First-principles data

formula  space group  case  method  remark  result
BiSbTe3  P2/m  interstitial Li, an ordered alloy, with the pure elements as reservoirs  r2SCAN+rVV10 with HSE06 band edges  an unsure finite-size correction; a lower state may be missing; not checked against measurements  defect formation energy E^f for a mid-gap Fermi level -1.28 eV; stable charge state q at midgap EF 1 e
AlN(11-20) (clean surface)  -  reaction B(C2H5)3(g) → B(C2H5)2* + C2H5* (dissociative adsorption; B(C2H5)2 goes to the N atom and C2H5 to the Al atom) at two bonded surface atoms (bare Al and bare N), 1.07 nm² cell  HSE06-D3(BJ)//r2SCAN+rVV10  not checked against measurements  reactant adsorption energy (negative if bound) -2.50 eV; ΔE from reactants at infinite separation to product -2.36 eV